First-principles data

With SevenNet-0+D3(BJ) (machine-learned potential), we obtain for RbKMnF4 (space group I4mm) a lowest Γ-point phonon frequency excluding acoustic modes (imaginary reported as negative) of 76.56 cm⁻¹.

Calculations on Rb<sub>2</sub>FeP<sub>2</sub>O<sub>7</sub> (space group P-42<sub>1</sub>m) with PBE+U yield a unit cell dimension a of 8.261 Å and a c of 5.949 Å.

With GGA-PBEsol, we obtain for HfZr<sub>3</sub>Se<sub>8</sub> (hafnium zirconium selenide) (space group P4/mmm) a volume of 22.9 Å^3/atom.

With DFT-LDA, we obtain for In3GaSe2S2 (space group P3m1) (+3% biaxial strain in the (0001) plane) (remark: doubtful: the gap is so narrow that the bands may be inverted) a hole effective mass m<sub>h</sub>* harmonically averaged over directions of 0.223 m_e.